Computed values

## hydroxylated alpha-Al2O3 (1-102) carrying 4.1 × 10¹⁴ terminal and 4.1 × 10¹⁴ bridging OH per cm², loss peak (mostly the O-H stretch of hydrogen-bonded OH bonded to three Al) in the infrared difference spectrum (after less before, reacting groups only, field normal to the surface, 20 cm-1 line width) of the step O-H* + HfCl4 → O-HfCl3* + HCl, lateral cell size 1.2 nm²
r2SCAN+rVV10 results
remark: such values missed their lab check in r2SCAN+rVV10; the product may have lower forms
harmonic frequency: 2860 cm-1

## (101) surface of α-cristobalite SiO2 with 4.9 Q³ silanols/nm², band of the torsion of OH bonded to Si (one mode per cell) at the reacting site before the step Hf-O-H* + GaMe3 → Hf-O-GaMe2* + CH4 (earlier: HfCl4 binds at O-H and loses Cl as HCl, then H2O replaces the grafted group's Cl with OH, releasing HCl (three times)), lateral cell size 1.6 nm²
r2SCAN+rVV10 results
remark: such values missed their lab check in r2SCAN+rVV10
harmonic frequency: 813 cm-1

## 4H-SiC(0001) with 1 ML of OH atop the surface Si atoms, band of the O-H stretch of hydrogen-bonded OH bonded to Si (the 3rd highest in wavenumber of 3 such; one mode per cell) at the reacting site after the step O-H* + Hf(NMe2)4 → O-Hf(NMe2)3* + HNMe2, lateral cell size 1.0 nm²
r2SCAN+rVV10 results
remark: an idealized termination; the product may have lower forms
harmonic frequency: 2372 cm-1
harmonic frequency with H replaced by D: 1752 cm-1

## wurtzite GaN in P63mc, B on Ga's site next to S on N's site, charge +1, Cs symmetry, local vibrational mode: the 6th highest of 8, in a phonon gap
r2SCAN meta-GGA results
remark: its lab check passed, but had no case like this
harmonic vibrational frequency: 435 cm-1
ω_harm (defect B: ¹¹B → ¹⁰B): 439 cm-1
harmonic vibrational frequency with one ¹⁴N atom 1.60 Å from the defect's B replaced by ¹⁵N: 430 cm-1

## clean Ir(111) surface, band of the bend of CH bonded to two C, Ir and Ru (the 3rd highest in wavenumber of 3 such; 2 modes per cell) at the reacting site after the step Ru(EtCp)2 → C14H17Ru* + H* (Ru(EtCp)2 dissociates at a C-H bond of an ethyl's CH3), lateral cell size 1.0 nm²
r2SCAN+rVV10 results
remark: such values missed their lab check in r2SCAN+rVV10; the product may have lower forms
mean harmonic wavenumber weighted by IR intensity: 499 cm-1
harmonic frequency with H replaced by D: 437 cm-1

## β-Si3N4(0001) functionalized with NH2 at 6.0/nm² and NH at 6.0/nm², band of the N-H stretch of weakly hydrogen-bonded NH bonded to two Si (one mode per cell) at the reacting site after the step N-H* + Ru(EtCp)(dmpd) → N-Ru(EtCp)* + Hdmpd (dmpd = 2,4-dimethylpentadienyl), lateral cell size 1.5 nm²
r2SCAN+rVV10 results
remark: such values missed their lab check in r2SCAN+rVV10; the product may have lower forms
harmonic frequency: 3402 cm-1
harmonic frequency with H replaced by D: 2485 cm-1

## hexagonal La2O3 in P-3m1, silicon-on-lanthanum substitution (Si(La)), charge -1, Cs symmetry, local vibrational mode: the 2nd highest of 2
PBEsol at r2SCAN's lattice results
remark: its lab check passed, but had no case like this; the structure may be metastable in r2SCAN
harmonic vibrational frequency: 627 cm-1

## Ru(0001), with a quarter layer of O in hcp hollows (2×2), band of the bend of CH bonded to two C and Pt (the 7th highest in wavenumber of 7 such; 2 modes per cell) at the reacting site after the step Pt(MeCp)Me3 → Pt(MeCp)Me2* + Me*, lateral cell size 1.0 nm²
rev-vdW-DF2 results
remark: such values missed their lab check in r2SCAN+rVV10; the product may have lower forms
mean harmonic wavenumber weighted by IR intensity: 767 cm-1